Simulation summary

* Ga5InAs6 (space group P3m1, No. 156): revPBE0 calculated VBM–CBM gap 1.5 eV
* zinc-blende MgTe: r²SCAN direction-averaged lattice contribution to the thermal conductivity at room temperature 19.15 W/(m K), mean phonon thermal conductivity κ_ph at room temperature, excluding phonon-isotope scattering 20.34 W/(m K)
* gamma-Ge3N4 (space group Fd-3m): WC calculated VBM–CBM gap 2.1 eV
* monoclinic HfO2, [100]–[010] shear strain: +1.5%: GGA-PBEsol strain energy 1.128 meV per atom, shear stress σ_s 2.107 GPa
* Al2BP3 (space group I-4m2), +2.25% shear strain between [001] and [110]: PET-OMat-S (machine-learned potential) direction-averaged lattice contribution to the thermal conductivity at room temperature 42.72 W/(m K), lattice thermal conductivity perpendicular to the c axis at room temperature 46.97 W/(m K), mean phonon thermal conductivity κ_ph at room temperature, excluding phonon-isotope scattering 43.06 W/(m K)
* GaNiPd2 (space group P4/mmm, No. 123): OFR2 E_form -0.4 eV atom⁻¹
* TiP2S6 (space group R3, No. 146): r2SCAN+D3(BJ)-ATM effective mass of electrons 1.66 m₀
* Ta4Ti4SiGe3 (space group Amm2, No. 38), (100) in-plane biaxial strain of +1.2%: r²SCAN mean atomic volume 17 Å^3/atom
* SiTe (space group Cmc21, No. 36), -3% (010) biaxial strain, out-of-plane dimension fixed: GW (G₀W₀@r2SCAN) calculated VBM–CBM gap 1.0 eV [experiment: unstrained SiTe (amorphous): optical gap 1.24 eV (mobility edge to mobility edge transition, pump-probe reflectivity)]
* InLa2 (space group Cmcm): HSEsol calculated VBM–CBM gap 0.0 eV
* RuTi3 (space group Immm, No. 71), (001) in-plane biaxial strain of -2%: r²SCAN (remark: without LO-TO splitting) highest optical phonon frequency at Γ 303 cm^-1
* Zn3PI3 (space group Pm), -2.4% uniaxial strain along [100]: PET-OMat-S (machine-learned potential) mean atomic volume 31 Å^3/atom